Simulation summary

Task: estimate the harmonic transition-state theory on optB88-vdW//rev-vdW-DF2 result for I atom transfer from adsorbed SiClI₂ to the Si-terminated C54-TiSi₂(111) surface, leaving SiClI* (remark: the same calculation in rev-vdW-DF2 missed its lab check on barriers).
Answer: log10 of the forward rate coefficient in s⁻¹ at 200 °C 11.4, log10 of the forward rate coefficient in s⁻¹ at 300 °C 11.6, log10 of the forward rate coefficient in s⁻¹ at 400 °C 11.7 and log10 of the reverse rate constant in s⁻¹ at 300 °C, per site at unit coverages 10.1

Q: What does transition-state theory on r²SCAN+rVV10 (no better than guessing on published processes) give for the initial uptake of MoCl5 after the inhibitor (dimethylamino)trimethylsilane (100 Pa; a layer with a one-molecule gap in each cell wherever it stays) on bare TiN(100) vs. amorphous SiO₂ (4.1 OH nm⁻²) (10 Pa precursor partial pressure) (remark: this method missed its lab check on sticking probabilities; first steps on ideal surfaces, not a film's selectivity; one patch of a glass that a learned potential made; the slab has a lower form; this approach missed its lab check on selectivity)?
A: The orders of magnitude in uptake-rate ratio, TiN(100) over SiO₂, at 250 °C is 6.2.

Q: What does transition-state theory on HSE06-D3(BJ)//r²SCAN+rVV10 give for triethylaluminium adsorbed on amorphous SiO₂ surface with an OH density of 4.1 nm⁻² (surface cell area 1.45 nm², p = 10 Pa) (remark: not checked against measurements; one patch of a glass that a learned potential made; the slab has a lower form)?
A: The log10 of the equilibrium fractional coverage by the intact molecule at 250 °C, ignoring reactions is -4.4.

Task: estimate the r²SCAN on r²SCAN+rVV10 geometries result for a vacant Al site at the (10-10)-oriented 180° domain wall in w-AlN (IDB* (zigzag) domain wall, total defect charge q = -3, one per 185 Å² of wall area, no bowing or kinks during wall motion) (remark: not checked against measurements).
Answer: domain-wall motion barrier without the defect, for the same wall area 6.017 eV

Q: What does ωB97M-V//ωB97X-D3(BJ) give for gaseous WSCl3⁺ (cation of: trichlorosulfidotungsten)?
A: The spin multiplicity of the ground state is 1.

Task: estimate the r²SCAN ΔSCF result for an In atom (with a share of the trapped electrons; neighbours O at 2.16, 2.17 and 2.18 Å; nearest metal Zn at 3.11 Å; 2.23 Å from the defect) at an O vacancy holding one H (charge -1; as H on metal; the missing O was bonded to 2 In and 1 Ga; nearest metals Ga at 1.8 Å, In at 2.2 Å, In at 2.4 Å, Ga at 3.4 Å and Zn at 3.5 Å) in amorphous In-Ga-Zn oxide (In:Ga:Zn = 3:1:2) (remark: not checked against measurements; a learned potential made the glass; it may ionize in a larger cell; metals trap two of the electrons, and in HSE06 such forms are almost never as stable as charge +1; without the cell's charged background, about 0.2 eV higher per unit of positive charge).
Answer: In 3d BE shift vs. mean In BE of the defect-free film -1.23 eV

Task: estimate the r²SCAN+rVV10 result for the reaction Si-H* + SiH2(NEt2)2 → Si-SiH2(NEt2)* + HNEt2 (ligand exchange on a hydrogen-ended surface) on Si(100)-2×1 with both atoms of every dimer capped by a single H (surface cell area 1.18 nm²) (remark: crowded by its periodic images; the saddle covers only part of the step; the saddle may be that of another motion).
Answer: zero-point vibrational contribution to the activation energy out of the adsorbed precursor state 0.11 eV and zero-point energy correction to the transition-state energy relative to the separated reactants 0.11 eV

Q: What does r2SCAN give for an O atom (bonded to 2 In and 1 Ga; 3.13 Å from the defect) at an O vacancy holding one H (charge -1; as H on metal; the missing O was bonded to 2 In and 1 Zn; nearest metals In at 1.9 Å, Zn at 2.2 Å, In at 2.2 Å, Ga at 3.3 Å and Ga at 3.6 Å) in amorphous InGaZnO4 (remark: such values missed their lab check; a learned potential made the glass; it may ionize in a larger cell; metals trap two of the electrons, and in HSE06 such forms are almost never as stable as charge +1; includes a lasting rearrangement of the glass)?
A: The NQCC C_Q for ¹⁷O is 4.30 MHz and the quadrupole asymmetry parameter η is 0.49.

Q: What does LDA give for polar orthorhombic (Pca21) ZrO2 with Y on 12.5% of the cation sites and compensating vacancies on 3.12% of the O sites, with the dopants filling adjacent cation planes in turn, normal to the polar phase's b axis (stress-free, Zr28Y4O62 cell, lowest unconstrained path found for polarization reversal in 32 formula units) (remark: not checked against measurements; the polar phase is strongly distorted)?
A: The polarization reversal barrier is 0.5 meV per formula unit.

Task: estimate the PBE0-D3(BJ)/SMD//B3LYP-D4 result for H₃O⁺-promoted acid hydrolysis of the Si-Br bond of the halogen-etched Si model cluster SiH(SiH₃)₂-Br in water (associative pathway, 3 additional explicit waters, etchant concentration 1 mol/L) (remark: this method missed its lab check; no saddle was found, so a constrained structure stands in for it; probably too high, as the hydronium must stay beside the bond).
Answer: free energy of the Si–O bond-forming transition state TS1 relative to the isolated reactants at 25 °C 55.7 kJ/mol

Task: estimate the LAK on r²SCAN geometries result for an O atom (bonded to 1 Ga and 2 Zn; to 1 In, 1 Ga and 2 Zn without the defect; 3.01 Å from the defect) at an O vacancy (charge 0; the missing O was bonded to 2 In and 1 Zn; nearest metals In at 1.7 Å, Zn at 1.8 Å, In at 1.9 Å, In at 3.3 Å and Zn at 3.3 Å) in non-crystalline In–Ga–Zn oxide with [In]:[Ga]:[Zn] = 3:1:1 (remark: such values missed their lab check; a learned potential made the glass; it may ionize in a larger cell; includes a lasting rearrangement of the glass).
Answer: NQCC C_Q for ¹⁷O -3.57 MHz

Q: What does r²SCAN+rVV10 give for a free-standing HfO₂ slab (parent phase: polar orthorhombic Pca21, orientation: (110), cation layers: 5) (bare slab, polar direction along c) (remark: this method missed its lab check)?
A: The cation interlayer relaxation Δd_1,2 vs. bulk (counted from the higher-E_vac surface) is -9.8 %, the cation interlayer relaxation Δd_2,3 vs. bulk (counted from the higher-E_vac surface) is 2.3 %, the cation interlayer relaxation Δd_3,4 vs. bulk (counted from the higher-E_vac surface) is 5.2 % and the cation interlayer relaxation Δd_4,5 vs. bulk (counted from the higher-E_vac surface) is -15.5 %.

Task: estimate the PBEsol on rescaled r²SCAN geometries result for N trapped at a vacancy of Al in TiAl [P4/mmm] (N next to 1 Al and 4 Ti, including the vacancy's formation, N taken from N2 gas, removed Al referred to the pure element) (remark: not checked against measurements; run without spin, though r2SCAN would give the crystal moments).
Answer: E_sol (no ZPE) -0.28 eV and ZPE-corrected solution energy (ZPE from r2SCAN) -0.26 eV

Task: estimate the RPBE result for Re on Al's site in B2 NiAl [Pm-3m] (remark: not checked against measurements).
Answer: isotropic elastic dipole (positive for lattice expansion) 2.8 eV

Q: What does HSE06-D3(BJ)//r²SCAN+rVV10 give for the reaction SiH3CH3(g) → SiH2CH3* + H* (dissociative adsorption) at two neighbouring atoms of a step's edge (bare Si and bare Si) on otherwise H-covered 4H-SiC(000-1) with bilayer steps (2.62 nm² cell) (remark: r2SCAN+rVV10 missed its lab check on barriers; a barrierless path may exist; a spin crossing wasn't calculated; its electronic state is in doubt)?
A: The E_a from the adsorbed state is 0.03 eV, the barrier for the reverse reaction is 2.92 eV and the effective energy barrier (largest climb from any state to any later state on the path) is 0.03 eV.

Q: What does transition-state theory on r²SCAN+rVV10 give for tetraisopropoxohafnium adsorbed on a full inhibitor layer of acetylacetone (enol) (bound by Hacac → C5H7O2* + ½ H2; 2.7 per nm²), less one molecule per cell, on bare W(110) slab (1.48 nm² surface unit cell) (remark: not checked against measurements; with estimated vibrations)?
A: The Arrhenius activation energy of molecular desorption at 250 °C is 1.43 eV, the log10 A (s⁻¹), molecular desorption, 250 °C is 22.6, the log10 k_des (k_des in s⁻¹) for desorption of the intact molecule at 150 °C is 5.6, the log10 k_des (k_des in s⁻¹) for desorption of the intact molecule at 250 °C is 8.9 and the log10 k_des (k_des in s⁻¹) for desorption of the intact molecule at 350 °C is 11.1.

Q: What does r²SCAN with HSE06 band edges give for interstitial lithium (Liᵢ) in ZnSe (zinc(II) selenide) (remark: a lower state may be missing)?
A: The highest thermodynamically stable charge state is 1 e and the lowest thermodynamically stable charge state is 0.00 e.

Q: What does ωB97X-D3(BJ) give for gaseous MoCl3(PMe3)⁺ (triplet, cation of: trichloro(trimethylphosphine)molybdenum)?
A: The vibrational zero-point energy is 3.271 eV.

Task: estimate the r²SCAN-D4//ωB97X-D3(BJ) result for the gas-phase dissociative ionization e⁻ + Rh(MeCp)(C2H4)2 → Rh(MeCp)(C2H4)⁺ + C2H4 + 2 e⁻ (remark: not checked against measurements).
Answer: 0 K thermochemical threshold energy 8.22 eV

Q: What does HSE06-D3(BJ)//r²SCAN+rVV10 give for the reaction AlH2* + F* + SiH4(g) → AlH3* + SiH3F(g) at a top Al atom (originally bonded to 2 O and 2 F) on non-crystalline Al₂O₃ with 7.2 F atoms per square nanometre (surface unit cell of 1.11 nm²) (remark: not checked against measurements; a state may be metastable; one patch of a glass that a learned potential made; the surface is metastable, as it has a lower form)?
A: The ΔE_uptake of the ligand is 1.35 eV.

Q: What does rev-vdW-DF2//r²SCAN+rVV10 give for Hf(NMe2)4 adsorbed on Ge(100)-(2×1), with one H on each dimer atom (undissociated, 0.78 molecules/nm²) (remark: not checked against measurements)?
A: The adsorption energy (negative if bound) is -0.60 eV.

Q: What does r²SCAN+rVV10 give for the ligand transfer F* + HI → I* + HF, which hands I to a top Zn atom (originally bonded to 4 F and 1 O) on fluorinated w-ZnO(10-10) (11.9 F/nm²) (surface unit cell of 1.34 nm²) (remark: this method missed its lab check on barriers; the surface is metastable, as it has a lower form)?
A: The E_a from the adsorbed state is 0.07 eV, the transition-state energy vs. reactants at infinite separation is -0.37 eV, the reverse reaction barrier with the products still adsorbed is 0.69 eV and the effective barrier including desorption, defined as the largest rise from any state to a later state is 0.26 eV.

Q: What does r2SCAN give for the extrinsic stacking fault on (1 1 1) with displacement vector 1/6[1 1 -2] on each of two planes in fcc Rh?
A: The excess volume per area, ΔV/A is 0.01 angstrom and the d_min(Rh-Rh) is 2.68 angstrom.

Task: estimate the r²SCAN ΔSCF result for the nitrogen self-interstitial (Nᵢ) in BN (boron nitride) [F-43m] (charge -1, atom: N with 1 N at 1.31 Å and 2 B at 1.39 Å, part of the defect) (remark: such values missed their lab check).
Answer: N 1s core-level shift relative to the perfect crystal -3.09 eV, initial-state component of the nitrogen 1s XPS chemical shift, referenced to the defect-free host -3.58 eV and final-state contribution to the N 1s core-level shift relative to the perfect crystal 0.49 eV